Simulation summary

Sn substituting for Si (next to 4 Al, 1 Si and 5 W) in W2AlSi3 (space group P4mm) (1 in 12) was studied in optB88-vdW (remark: doubtful: it includes the strain energy of another functional's geometry), where its substitution energy equals 1.94 eV. Within r2SCAN, the (010) surface of ScTaO4 (space group P-1) (15.3 Å film) is found to have a mean distance to the nearest neighbour of 1.972 Å, a distance between the film's outermost nuclei of 14.32 Å and a shortest distance between two atoms of 1.892 Å. Within PBEsol, the (11-20) facet of InAlS3 (space group R3c) (12.6 Å thick layer) is found to have an ionization potential of 6.13 eV. The (10-11) facet of NaIn2 (space group P6/mmm) (8.3 Å thick layer) was studied in PBE, where its calculated band gap equals 0.00 eV. Within EAM (force field), Ni3Al4 (space group C2/m) is found to have a volume of 13.9 Å³/atom. Within PBE, the (001) facet of CoAl6 (space group C2/m) (19.0 Å thick layer) is found to have a work function of 4.01 eV. SnPtS4 (space group Imma) was studied in PBEsol, where its calculated smallest direct gap equals 0.963 eV. The (010) facet of Al2AsN (space group Cm) (7.1 Å thick layer) was studied in r2SCAN, where its electron affinity equals 3.69 eV. A neutral Si vacancy defect in 3C-SiC (supercell size: 54 atoms) was studied in PBEsol, where its calculated widest gap near the Fermi level equals 0.458 eV and its calculated gap between filled and empty levels equals 0.000 eV. In experiments on undoped SiC (3C, F-43m), the band gap is 2.36 eV (300 K). Hf2Zr2Si4Se3S (space group I4mm) was studied in PET-OMAD-S (machine-learned potential), where its transverse speed of sound in a polycrystal equals 3.224 km/s and its elastic Debye temperature equals 410.2 K. Within LDA, Ni2CuZn (space group Fm-3m) (remark: doubtful) is found to have a density of states within about 0.2 eV of the Fermi level of 0.277 states/eV per atom. Within r2SCAN, the (11-20) facet of Cu2InScO4 (space group P-3m1) (8.1 Å thick layer) is found to have an ionization potential of 4.33 eV. Within PBEsol, Zn substituting for Pd in Ag4PdCuSn2 (space group Pm) (1 in 4) is found to have a lattice constant a of 5.011 Å, a lattice constant b of 4.638 Å, a lattice constant c of 5.880 Å, a mean distance from the doped site to its 12 nearest neighbours of 2.906 Å and a change in volume per atom of 0.584 %. Within PBEsol, Mn2SeTe (space group R3m) (remark: not the ground state) is found to have a lowest optical phonon at the zone centre (negative if imaginary) of 36.92 cm⁻¹. Within SCAN, the (001) facet of W2MoSi6 (space group C222) (13.2 Å thick layer) is found to have a work function of 4.30 eV. A neutral Se-on-Ni antisite in LiAlNi4Se8 (space group I-4m2) (28-atom cell, from the pure elements) was studied in AM05 (remark: doubtful: it includes the strain energy of another functional's geometry), where its formation energy equals 1.39 eV.